Sr2PdGa3 (space group P-6m2) was studied in r²SCAN, where its V/N equals 25 Å3/atom.

La₄O₄BrCl₃ (space group P4mm) was studied in r²SCAN, where its n-type DOS effective mass equals 0.91 m_e, its effective DOS Nc (T = 300 K) equals 2.2e+19 cm^-3, its splitting between the lowest and second-lowest conduction bands equals 0.15 eV, its effective mass of holes equals 2.5 m_e, its hole DOS mass mdh equals 4.8 m_e and its effective valence band density of states (300 K) equals 2.7e+20 cm^-3.

LiPaZrSe₄ (space group Imma) was studied in HSE06, where its theoretical bandgap equals 0.0 eV.

Sc₂Rh₄GeSi (space group Amm2) was studied in r²SCAN, where its g(EF) equals 0.45 per eV per atom.

InSnCl₃ (space group R3c) was studied in r²SCAN+rVV10, where its n-type DOS effective mass equals 3.4 m_e, its effective DOS Nc (T = 300 K) equals 1.6e+20 cm^-3, its splitting between the lowest and second-lowest conduction bands equals 0.00 eV, its effective mass of holes equals 4.2 m_e, its hole DOS mass mdh equals 12 m_e and its effective valence band density of states (300 K) equals 1.1e+21 cm^-3.

Ca₂Pd₄Ga₅ (space group Fmmm) was studied in r²SCAN, where its B0 equals 93 GPa.

Within r²SCAN, PdPt5Sn2 (space group Pbam) is found to have an imaginary part of the interband dielectric function at 3 eV of 18 and an imaginary part of the interband dielectric function at 5 eV of 8.0.

Within r²SCAN shifted to the HSE06 gap, BiCuNiS3 (space group P212121) is found to have a theoretical excess of the optical onset over the energy gap of 0.11 eV, a direct optical absorption onset E_onset at 10 μm⁻¹ of 1.69 eV, an α at 589 nm (direct transitions only) of 40 per μm and an ideal solar cell efficiency η (thickness L = 0.5 μm, direct absorption) of 29.3 %.

Within r²SCAN, Bi₃BS₆ (space group Cmc2₁) is found to have a V/N of 23 Å3/atom.

Within r²SCAN, NaRa₄B₃N₆ (space group Im3̄m) is found to have a frequency of the uppermost B NQR line of 1.65 MHz, a main component Vzz of the EFG tensor at N of -0.138 ×10²¹ V/m², an EFG asymmetry parameter η at the N site of 0.00, a N quadrupolar coupling constant CQ (absolute value) of 0.068 MHz and a frequency of the uppermost N NQR line of 0.051 MHz.

NiTiVS₄ (space group Cm) was studied in r²SCAN, where its average Bader volume per Ni atom equals 10.2 Å^3, its average Bader volume per Ti atom equals 8.9 Å^3, its average Bader volume per V atom equals 9.7 Å^3 and its average Bader volume per S atom equals 21.4 Å^3.

Within r²SCAN, Zr4GeP (space group P4/mcc) is found to have a Zr 4d partial density of states at the Fermi level per eV per Zr atom of 0.41, a Ge 4s partial density of states at the Fermi level per eV per Ge atom of 0.006, a Ge 4p partial density of states at the Fermi level per eV per Ge atom of 0.078 and a P 3p partial density of states at the Fermi level per eV per P atom of 0.069.

Within r²SCAN+U+rVV10, Fe₂TcBr₈ (space group C2/m) is found to have a hole effective mass at 24 degrees from the direction perpendicular to the ab plane of 4.3 m_e, a [101] hole mass of 20 m_e and an effective mass of holes in the b direction of 23 m_e.

Within r²SCAN+rVV10, AgUI₆ (space group P3̄1m) is found to have an in-plane (ab) electron effective mass of 4.1 m_e and an electron m* (∥ c) of 3.0 m_e.

KCe₂CuS₅ (space group I4/mcm) was studied in r²SCAN shifted to the HSE06 gap, where its RI (long-wavelength limit) equals 3.57, its high-frequency relative permittivity equals 12.8, its optical constant n at 589 nm equals 2.50, its optical anisotropy Δn in the long-wavelength limit equals 0.112, its birefringence (λ = 589 nm) equals 0.310 and its direct optical absorption onset E_onset at 1 μm⁻¹ equals 1.02 eV.

Within r²SCAN, CsRu₂As₂ (space group I4/mmm) is found to have a maximum ρλ over the transport axes of 85.2 ×10⁻¹⁶ Ω m².